When a Zn_Co center in fcc Co is calculated with DFT (PBEsol) (remark: the same calculation in RPBE missed its lab check), the trace of the relaxation volume tensor is 1.9 Å^3, the dE_f/dε for biaxial strain in the (111) plane, tension positive is -41 meV/% and the strain derivative of the defect formation energy under uniaxial tension along [100] is -8 meV/%.

We ran HSE06 hybrid DFT on a Sr_Hf center in HfO2 (Pca21) (lowest-energy configuration for each charge state) (remark: not checked against measurements) and found that its relaxation volume in charge state -2 with the Fermi level at the valence band maximum is 14.9 Å^3, its relaxation volume in charge state -2 with the Fermi level at the conduction band minimum is 12.1 Å^3, its change in formation energy per unit tensile biaxial strain in the (001) plane for charge state -2 with the Fermi level at the valence band maximum is -269 meV/% and its slope of defect formation energy vs. tensile strain, uniaxial stress along [100], charge -2, Fermi level at the valence band edge is -37 meV/%.

When B_Si-N_Si in diamond cubic Si (lowest-energy configuration for each charge state) is calculated with DD-r2SCAN, the relaxation volume in charge state -1 with the Fermi level at the valence band maximum is -30.9 Å^3, the relaxation volume in charge state -1 with the Fermi level at the conduction band minimum is -28.2 Å^3, the change in formation energy per unit tensile biaxial strain in the (001) plane for charge state -1 with the Fermi level at the valence band maximum is 242 meV/%, the lowest slope of formation energy vs. tensile strain among defect orientations, uniaxial stress along [110], charge -1, Fermi level at the valence band maximum is 36 meV/% and the formation energy change per unit tensile strain under [110] uniaxial stress, highest value over orientations, q = -1, E_F at the valence band maximum is 191 meV/%.

We ran HSE06 hybrid DFT on a Cd_Si center in α-quartz SiO2 (lowest-energy configuration for each charge state) (remark: a doubtful state; depends on the cell's size; not checked against measurements) and found that its Ω_rel at q = 0 is -9.3 Å^3, its slope of the defect formation energy versus biaxial strain in the (001) plane (tensile positive) for charge state 0 is 85 meV/%, its minimum ∂E_form/∂ε over orientations, uniaxial tension along [100] with lateral relaxation, charge state 0 is -78 meV/% and its strain derivative of the defect formation energy for uniaxial stress along [100] (tensile strain positive), charge state 0, maximum over defect orientations is 197 meV/%.

We ran r2SCAN meta-GGA on Mo on Al's site in NiAl (Pm-3m) and found that its Ω_rel (supercell size: 216 sites) is 4.8 Å^3, its shortest defect–Ni distance is 2.49 Å and its Bader charge of the Mo defect atom is 0.46 e.

We ran DD-r2SCAN on a Mn_Ge center in α-Ge (lowest-energy configuration for each charge state) and found that its relaxation volume in charge state -2 with the Fermi level at the valence band maximum is 7.8 Å^3, its relaxation volume in charge state -2 with the Fermi level at the conduction band minimum is -7.7 Å^3, its change in formation energy per unit tensile biaxial strain in the (001) plane for charge state -2 with the Fermi level at the valence band maximum is -47 meV/% and its slope of defect formation energy vs. tensile strain, uniaxial stress along [110], charge -2, Fermi level at the valence band edge is -23 meV/%.

When a Cl_i center in VAl3 (I4/mmm) (D0₂₂ phase) is calculated with r2SCAN meta-GGA (remark: a host atom left its site as it relaxed), the Ω_rel (supercell size: 256 sites) is 26.3 Å^3 and the shortest defect–Al distance is 2.08 Å.

We ran DFT (PBEsol) on a Ge_i center in sinoite (Si2N2O) (at the lowest point of the migration energy curve) (remark: not checked against measurements) and found that its relaxation volume in charge state +2 with the Fermi level at the valence band maximum is -2.1 Å^3 and its relaxation volume in charge state +2 with the Fermi level at the conduction band minimum is 18.7 Å^3.